* W3GeSi5(010) slab in Fmm2, #42, thickness t = 6.9 Å: DFT-PBE mean distance to the nearest neighbour 2.533 Å, distance between the film's outermost nuclei 4.821 Å, shortest distance between two atoms 2.512 Å
* TiPtSi2, thin film exposing the (010) face, about 13 Å thick, orientation given in the ordered crystal's axes, with palladium in place of the outermost platinum: DFT-PBE mean distance to the nearest neighbour 2.500 Å, height between the outermost atoms 11.95 Å, distance from a replaced site to the nearest atom of the rest of the film 2.433 Å
* rock-salt ScN in Fm-3m, (001) surface, 13.4 Å film: DFT-PBEsol mean distance to the nearest neighbour 2.195 Å, distance between the film's outermost nuclei 11.08 Å, shortest distance between two atoms 2.165 Å
* Ca2N in R-3m, (11-20) surface, 5.3 Å film: DFT (r2SCAN) mean distance to the nearest neighbour 2.247 Å, distance between the film's outermost nuclei 3.499 Å, shortest distance between two atoms 2.192 Å
* bridgmanite (MgSiO3) in Pnma, #62, (100) surface plane, thickness t = 7.4 Å: DFT-PBEsol mean distance to the nearest neighbour 1.780 Å, distance between the film's outermost nuclei 6.859 Å, shortest distance between two atoms 1.663 Å
* CdHgS2(11-20) slab in R3m, #160, thickness t = 4.2 Å: DFT-PBE mean distance to the nearest neighbour 2.481 Å, distance between the film's outermost nuclei 2.479 Å, shortest distance between two atoms 2.480 Å
* GaSbSe2Te in R3m, sheet, 3 layers: PBE+D3(BJ) mean distance to the nearest neighbour 2.731 Å, height between the outermost atoms 25.46 Å, mean spacing of the layers 9.358 Å
* SnSiO4(100) slab in I-4, #82, thickness t = 13.1 Å: DFT-PBEsol mean distance to the nearest neighbour 1.697 Å, distance between the film's outermost nuclei 11.52 Å, shortest distance between two atoms 1.619 Å
* B2 NiAl in Pm-3m, (110) surface, 8.2 Å film: DFT-PBE mean distance to the nearest neighbour 2.457 Å, distance between the film's outermost nuclei 6.272 Å, shortest distance between two atoms 2.416 Å
* W2Mo5, thin film exposing the (0001) face, ~13 Å thick ({111} of the parent cubic lattice), outermost Mo replaced by Nb: DFT-PBEsol mean distance to the nearest neighbour 2.632 Å, height between the outermost atoms 11.48 Å, distance from a replaced site to the nearest atom of the rest of the film 2.599 Å
* SnO2, thin film exposing the (001) face, thickness ~8 Å, Se replacing the outermost O atoms: DFT-PBEsol mean distance to the nearest neighbour 2.158 Å, height between the outermost atoms 8.423 Å, distance from a replaced site to the nearest atom of the rest of the film 2.553 Å
* PdAuSn2(11-20) slab in P-3m1, #164, thickness t = 4.2 Å: DFT-PBE mean distance to the nearest neighbour 2.720 Å, distance between the film's outermost nuclei 2.939 Å, shortest distance between two atoms 2.693 Å
* VCr3O4Br4, two-dimensional crystal: DFT-PBE mean distance to the nearest neighbour 2.150 Å, height between the outermost atoms 5.417 Å, lattice constant a 6.684 Å, lattice constant b 7.718 Å, mean distance from V to its 4 nearest neighbours 2.045 Å, mean distance from Cr to its 4 nearest neighbours 2.029 Å
* BPS4(100) slab in I-4, #82, thickness t = 5.3 Å: DFT (r2SCAN) mean distance to the nearest neighbour 1.930 Å, distance between the film's outermost nuclei 3.369 Å, shortest distance between two atoms 1.836 Å
* WReS4 in Cm, #8, two-dimensional crystal, N = 2 layers: PBE+D3(BJ) mean distance to the nearest neighbour 2.391 Å, height between the outermost atoms 9.349 Å, mean spacing of the layers 6.058 Å
* MgZn2O3 in P3m1, (11-20) surface, 9.6 Å film: DFT (LDA) mean distance to the nearest neighbour 1.904 Å, distance between the film's outermost nuclei 7.997 Å, shortest distance between two atoms 1.830 Å
* Hf2ZrS2Se4 in Cm, #8, two-dimensional crystal, N = 2 layers: r²SCAN+D3(BJ) mean distance to the nearest neighbour 2.599 Å, height between the outermost atoms 9.301 Å, mean spacing of the layers 6.136 Å
* TaO2(110) slab in I41/amd, #141, thickness t = 7.1 Å: DFT (r2SCAN) mean distance to the nearest neighbour 1.917 Å, distance between the film's outermost nuclei 6.013 Å, shortest distance between two atoms 1.860 Å
* CuCrS2(11-20) slab in R3m, #160, thickness t = 3.5 Å: DFT-PBEsol mean distance to the nearest neighbour 2.213 Å, distance between the film's outermost nuclei 2.140 Å, shortest distance between two atoms 2.199 Å
* Ni3Al4(110) slab in C2/m, #12, thickness t = 3.6 Å: DFT-PBEsol mean distance to the nearest neighbour 2.356 Å, distance between the film's outermost nuclei 2.838 Å, shortest distance between two atoms 2.304 Å
* CdI2-type GeI2, two-dimensional crystal, N = 4 layers: rev-vdW-DF2 mean distance to the nearest neighbour 3.018 Å, height between the outermost atoms 24.25 Å, mean spacing of the layers 6.907 Å
* NiSi, thin film exposing the (001) face, thickness ~11 Å, Pd replacing the outermost Ni atoms: DFT-PBEsol mean distance to the nearest neighbour 2.276 Å, height between the outermost atoms 10.04 Å, distance from a replaced site to the nearest atom of the rest of the film 2.404 Å
* MnFePtNi(110) slab in P4mm, #99, thickness t = 11.4 Å: DFT-PBEsol mean distance to the nearest neighbour 2.467 Å, distance between the film's outermost nuclei 9.841 Å, shortest distance between two atoms 2.349 Å
* MoSeTe in P-3m1, #164, two-dimensional crystal, N = 5 layers: PBE+D3(BJ) mean distance to the nearest neighbour 2.598 Å, height between the outermost atoms 30.00 Å, mean spacing of the layers 6.626 Å
* β-Ge3N4(0001) slab, thickness t = 7.7 Å: DFT (LDA) mean distance to the nearest neighbour 1.796 Å, distance between the film's outermost nuclei 6.817 Å, shortest distance between two atoms 1.732 Å
* WC-type NbN in P-6m2, (11-20) surface, 5.8 Å film: DFT (LDA) mean distance to the nearest neighbour 2.092 Å, distance between the film's outermost nuclei 4.182 Å, shortest distance between two atoms 2.033 Å
* Ge6Te5S, sheet: DFT-PBE mean distance to the nearest neighbour 2.644 Å, height between the outermost atoms 3.124 Å, lattice constant a 6.078 Å, lattice constant b 9.422 Å, mean distance from Te to its 3 nearest neighbours 2.835 Å, mean distance from S to its 3 nearest neighbours 2.467 Å
* Pt2Mo-type VNi2(010) slab, thickness t = 7.0 Å: DFT-PBEsol mean distance to the nearest neighbour 2.448 Å, distance between the film's outermost nuclei 5.269 Å, shortest distance between two atoms 2.423 Å
* L12 PdNi3(111) slab, thickness t = 6.3 Å: DFT-PBE mean distance to the nearest neighbour 2.518 Å, distance between the film's outermost nuclei 4.294 Å, shortest distance between two atoms 2.496 Å
* LaPd2In(10-10) slab in P63/mmc, #194, thickness t = 12.0 Å: DFT-PBEsol mean distance to the nearest neighbour 2.769 Å, distance between the film's outermost nuclei 10.17 Å, shortest distance between two atoms 2.671 Å
* hexagonal La2O3 in P-3m1, (0001) surface, 12.4 Å film: DFT-PBE mean distance to the nearest neighbour 2.440 Å, distance between the film's outermost nuclei 10.49 Å, shortest distance between two atoms 2.360 Å
* Cs2Rb(010) slab in Fmmm, #69, thickness t = 18.9 Å: DFT-PBEsol mean distance to the nearest neighbour 5.032 Å, distance between the film's outermost nuclei 15.48 Å, shortest distance between two atoms 4.977 Å